DFT results

[PBEsol] GeTa (F-43m): volume = 24.2 Å³ per atom
[PET-OMat-S (machine-learned potential)] Co3Fe2Mn (Cmmm): volume = 11.4 Å³ per atom
[AM05] MgNi2P2 (I4/mmm): average DOS within approximately ±0.4 eV of the Fermi level = 0.433 states/eV per atom
[HSE06] CrInS3 (Cmc21), two-dimensional (2D) nanosheet, 2 layers: magnetization M = 0.60 Bohr magnetons per atom
[HSE06] FMnSe (P3m1), two-dimensional (2D) nanosheet, 4 layers: calculated energy gap = 0.00 eV
[r2SCAN+SOC] Ag3S8Zr3 (R-3m), Hf_Zr, 1 in 6 (remark: doubtful: it includes the strain energy of another functional's geometry): substitution energy E_sub = 0.00 eV
[TM] CaO2Zn (Pnma) (remark: doubtful: it includes the strain energy of another functional's geometry): E_form = -2.24 eV per atom
[PBEsol] MnO2 (Fd-3m), (001) surface, 8.0 Å film (remark: not the ground state): magnetization M = 0.99 Bohr magnetons per atom
[PBEsol] Co3Ni5Pd2 (Cm), Vac_Pd^{0} (next to 2 Co, 6 Ni and 5 Pd), 30-atom cell, from the pure elements: E_f = 1.71 eV
[PBEsol] ordered Ge0.75Si0.25 (R-3), As_Si, 1 in 16: average DOS within approximately ±0.4 eV of the Fermi level = 0.233 states/eV per atom
[r2SCAN] YAgSe2 (P-421m), (100) surface, 6.6 Å film: electron affinity χ = 3.93 eV
[HSE06] AuMn4N2Ni (P-6m2): largest atomic spin magnetic moment = 3.611 μB
[HSE06+D3(BJ)] WMoSSe3 (P21/m), neutral W vacancy, 24-atom cell: calculated energy separation between the highest filled and lowest empty states = 0.000 eV
[AM05] MoTaW2 (Fm-3m), (110) face, 9.0 Å film (remark: doubtful: it includes the strain energy of another functional's geometry): surface energy γ = 3.47 J/m2
[LDA] Zr4InGe (P4/mcc), neutral Ge vacancy, 24-atom cell, from the pure elements (remark: doubtful: it includes the strain energy of another functional's geometry): E_f = 3.72 eV
[WC] gadolinium phosphide, (001)-oriented film, about 8 Å thick, with La for the outermost Gd: magnetization M = 1.16 Bohr magnetons per atom